First-principles data

Calculations on Al_Hf-N_O in polar orthorhombic hafnium oxide (Pca21) (charge +1, spin 1/2, on the O site with 3 Hf at a mean 2.10 Å, about C1 symmetry, nucleus: N with 1 O at 1.41 Å, 1 Al at 1.93 Å and 1 Hf at 2.34 Å, part of the defect and with the most spin) with PBEsol on HSE06 geometries (remark: the electron may be partly the host's own) yield a ¹⁴N isotropic hyperfine coupling constant of 21.9 MHz, a nitrogen-14 anisotropic hyperfine parameter (A∥ − a)/2 of 38.3 MHz, a ¹⁴N nuclear quadrupole coupling constant of -6.23 MHz and a local spin population from Voronoi analysis of 0.748 electrons.

With ωB97X-D3(BJ), we obtain for the transition state of the gas-phase ligand exchange Ir(acac)(cod) + AlI3 → Ir(cod)I + Al(acac)I2 (singlet path, step 1 of 2; acac: acetylacetonate, cod: 1,5-cyclooctadiene) an Al-O bond distance (bond that forms during the reaction) of 2.13 Å and a MBO of the Al–O bond that forms in the reaction of 0.33.